DFT results

Within rev-vdW-DF2, a substitutional H impurity at a lattice site 1.8 Å beneath the (100) surface of Ir (H relaxed to one side of the vacancy, including the energy of vacancy formation) (remark: the real surface reconstructs, unlike this one; metastable, as the impurity lies lower away from the site) is found to have a vertical position of H above the clean surface's outermost atoms of -2.66 angstrom, a H displacement from the ideal lattice site of 1.25 angstrom, a closest hydrogen–iridium contact distance of 1.81 angstrom, a Bader charge of the hydrogen atom of -0.03 e and a largest atomic displacement in the host lattice of 0.14 angstrom.
Within rev-vdW-DF2, the transition state for diffusion of H into the Al-terminated θ-CuAl2(001) surface (H coverage 1.4 × 10¹⁴ cm⁻², lowest-energy adsorption site ↔ lowest-energy subsurface site no deeper than 2.15 Å) is found to have a vertical position of H above the clean surface's outermost atoms of -0.36 angstrom, a closest hydrogen–aluminum contact distance of 1.73 angstrom and a Bader charge of the hydrogen atom of -0.95 e.
H substituting for one N atom 4.8 Å below the N-terminated (10-11) surface of TaN in the ε phase was studied in rev-vdW-DF2, where its vertical position of H above the clean surface's outermost atoms equals -4.74 angstrom, its H displacement from the ideal lattice site equals 0.10 angstrom, its closest hydrogen–tantalum contact distance equals 2.05 angstrom, its Bader charge of the hydrogen atom equals -0.62 e and its largest atomic displacement in the host lattice equals 0.10 angstrom.